First-principles data

According to RPBE, N on B's site next to a vacancy of B in h-BN (P63/mmc) (at the measured lattice, charge +2, C2v symmetry, atom: the other of the defect's two N, with 1 N and 2 B as neighbours) (remark: the defect's name may not fit its relaxed structure) has a single-atom (Einstein) wavenumber (stiffest axis, with all other atoms held) of 1029 cm-1.
According to DFT-r2SCAN, a Ga atom (bonded to 4 O; 3.90 Å from the defect) at an O vacancy holding one H (charge +1; as H on metal; the missing O was bonded to 2 In and 2 Zn; nearest metals Zn at 2.0 Å, In at 2.1 Å, In at 2.1 Å, Ga at 3.7 Å and Ga at 3.7 Å) in amorphous 5:1:6 indium-gallium-zinc oxide (remark: such values missed their lab check; a learned potential made the glass; includes a lasting rearrangement of the glass) has a quadrupole coupling C_Q of ⁷¹Ga of -14.1 MHz and a field-gradient asymmetry η of 0.70.
According to harmonic transition-state theory on rev-vdW-DF2, the reaction Ru(chd)(CO)* → Ru(chd)* + CO* on Ru(10-15) (chd: 1,3-cyclohexadiene) (remark: this method missed its lab check on barriers; an adsorbate's ring lies on the surface, and has nearly left its metal) has a log10 of the forward rate constant in s⁻¹ (200 °C) of 12.1, a log10 of the forward rate constant in s⁻¹ (300 °C) of 12.4 and a log10 of the forward rate constant in s⁻¹ (400 °C) of 12.6.
According to HSE06-D3(BJ) on r²SCAN+rVV10 geometries, one H atom on a suspended h-BN monolayer with a six-atom vacancy formed by removing one ring (remark: barely checked against measurements) has a binding energy (at its deepest site, against the free atom, positive if bound) of 3.70 eV, an energy relative to ½ H2 (at its deepest site) of -1.44 eV and an energy relative to an adatom on the pristine sheet (at its deepest site) of -3.67 eV.
According to LAK on r²SCAN geometries, an O atom (bonded to 2 In and 2 Zn; 2.61 Å from the defect) at interstitial H (charge -1; as H on metal; nearest metals In at 1.8 Å, In at 2.1 Å, In at 2.4 Å, Zn at 3.0 Å and Zn at 3.1 Å) in In-Zn-O in the amorphous phase (In:Zn at. ratio 2:1) (remark: such values missed their lab check; a learned potential made the glass; usually not the lowest form at this charge) has a quadrupole coupling C_Q of ¹⁷O of 2.61 MHz.
According to HISS + one-dimensional multiphonon theory with HSE06 coupling, the V_O-V_Zr associate in ordered Hf0.5Zr0.5O2 (No. 7) (on the O site with 2 Hf + 1 Zr neighbours at a mean 2.11 Å, net spin 1 μB at charge +1 and 0 μB at charge 0, in a metastable form at charge 0) (remark: the host also self-traps holes; from an extrapolated curve; near or past the s-wave limit, so it only shows fast capture; such values missed their lab check badly, and real capture can be far faster) has a direct multiphonon capture cross-section at 300 K (hole capture at charge 0) of 1.3e-14 cm².
At the ωB97M-V//ωB97X-D3(BJ) level, the gas-phase dissociation P(NHMe)3⁺ → P(NHMe)2⁺ + NHMe (remark: not checked against measurements) shows a dissociation energy at 0 K of 1.64 eV.
According to DFT-r2SCAN, a near-interface C dangling bond with three Si back-bonds at SiO2 on both polar faces of 4H-SiC, in model 2 (0.8 Å into the 4H-SiC from interface 2, the C face, (000-1), of 4H-SiC against SiO2, total charge 0, reaction: C• + H2 → C-H + H) (remark: one path at one site in one model; the same calculation in HSE06 missed its lab check) has an energy of the final state relative to the neutral dangling bond alone and H2 in the gas of 0.78 eV and a reaction energy from separated reactants to separated products of 0.29 eV.
At the transition-state theory on rev-vdW-DF2//r²SCAN+rVV10 level, the reaction NH3(g) → NH2* + H* (dissociative adsorption; NH2 goes to the Ga atom and H to the Sb atom) at two bonded surface atoms (bare Ga and bare Sb) on bare GaSb(110) (1.58 nm² cell) (remark: r2SCAN+rVV10 missed its lab check on barriers) shows a log10 of the rate of crossing the barrier in s⁻¹ (from the gas at 1 Torr, per free site, 400 °C) of -3.6, a log10 of the rate of crossing the barrier in s⁻¹ (from the gas at 1 Torr, per free site, 550 °C) of -2.3, a log10 of the rate of crossing the barrier in s⁻¹ (from the gas at 1 Torr, per free site, 700 °C) of -1.4, a log10 of the rate constant of crossing the barrier in s⁻¹ (from the adsorbed state, 400 °C) of 0.0, a log10 of the rate constant of crossing the barrier in s⁻¹ (from the adsorbed state, 550 °C) of 2.5 and a log10 of the rate constant of crossing the barrier in s⁻¹ (from the adsorbed state, 700 °C) of 4.2.
At the rev-vdW-DF2//r²SCAN+rVV10 level, the ligand transfer F* + Al(CH3)3 → CH3* + AlF(CH3)2, which hands CH3 to a top In atom (originally bonded to 3 O and 3 F) on fluorinated bixbyite In2O3(111), with 3.4 F per nm² (1.78 nm² cell) (remark: r2SCAN+rVV10 missed its lab check on barriers; a higher saddle may lie on the way; the reagent may bind far more strongly at the surface's O) shows an activation barrier (from the adsorbed state) of 0.98 eV and an overall barrier (largest rise from any state to a later one, desorption included) of 2.07 eV.
According to r²SCAN+rVV10, the reaction H2(g) + Cl* → H* + HCl(g) (exchange with a surface group; the molecule's H atom bonds to the surface group's Cl atom, and the rest of the molecule stays on the surface) at a surface Ga atom on otherwise clean GaN(10-10) (a neighbouring N bears H, 1.32 nm² cell) (remark: the saddle covers only part of the step) has a Bader charge of the reacting Ga atom at the transition state of 1.64 e and a Bader charge of the reacting Cl atom at the transition state of -0.65 e.
At the DFT-r2SCAN level, an O atom (bonded to 1 In and 2 Ga; 3.10 Å from the defect) at an O vacancy holding one H (charge -1; as H on metal; the missing O was bonded to 1 In, 1 Ga and 1 Zn; nearest metals In at 1.6 Å, Zn at 1.9 Å, Ga at 2.1 Å, Ga at 3.1 Å and Ga at 3.3 Å) in amorphous 1:2:1 indium-gallium-zinc oxide (remark: such values missed their lab check; a learned potential made the glass; it may ionize in a larger cell; metals trap two of the electrons, and in HSE06 such forms are almost never as stable as charge +1; includes a lasting rearrangement of the glass) shows a quadrupole coupling C_Q of ¹⁷O of 4.61 MHz and a field-gradient asymmetry η of 0.80.